{"compound": "surface reaction CCC_ads → C2_ads + C_ads at the Co/Si-terminated (100) surface of CoSi", "method": "RPBE//rev-vdW-DF2", "remark": "not checked against measurements; the surface itself rearranges", "surface reaction energy ΔE, each adsorbate in its own cell [eV]": 0.76}
{"compound": "amorphous SiO2 surface with an OH density of 4.1 nm⁻²", "system": "reaction O-[C3H9Si]* + Ru(EtCp)2 → O-Ru(EtCp)* + [C3H9Si]EtCp (Ru(EtCp)2 = bis(ethylcyclopentadienyl)ruthenium) at a full inhibitor layer of hexamethyldisilazane (bound by SiMe3(NHSiMe3) + H* → SiC3H9* + SiC3H11N; 2.8 per nm²), less one molecule per cell,, 1.45 nm² of surface per supercell", "method": "rev-vdW-DF2//r2SCAN+rVV10", "remark": "not checked against measurements; one patch of a glass that a learned potential made; the slab has a lower form", "reaction energy to the adsorbed products, relative to the separated reactants [eV]": 2.79}
{"compound": "bare Ru(0001) surface", "system": "reaction [C4H10O3P]H* + MoO2Cl2 → [C4H10O3P]MoOCl2(OH)* at a full inhibitor layer of butylphosphonic acid (bound by BuPO3H2 → PC4H10O3* + ½ H2; 5.7 per nm²), 1.57 nm² of surface per supercell", "method": "r2SCAN+rVV10", "remark": "not checked against measurements; a chelated product may be lower; a product has no bond to the surface, and might desorb; the reference layer relaxed to a lower form", "reaction energy to the adsorbed products, relative to the separated reactants [eV]": 0.15}
{"compound": "hydroxylated m-ZrO2(001), OH_br density = 7.5 nm⁻² (br = bridging)", "system": "reaction O-H* + O-Hf(C5H5)(NMe2)2* → (O)2Hf(C5H5)(NMe2)* + HNMe2 (later ligand exchange; following O-H* + HfCp(NMe2)3 → O-Hf(C5H5)(NMe2)2* + HNMe2; the grafted Hf is bonded to two O and one OH of the surface), slab model with a 1.07 nm² lateral cell", "method": "rev-vdW-DF2//r2SCAN+rVV10", "remark": "not checked against measurements", "E_rxn to fully separated products [eV]": 0.72, "reaction energy to separated products at the most favorable site found [eV]": -0.07, "ΔE_rxn (adsorbed products, before desorption) [eV]": -0.08, "desorption energy of the gaseous product [eV]": 0.79}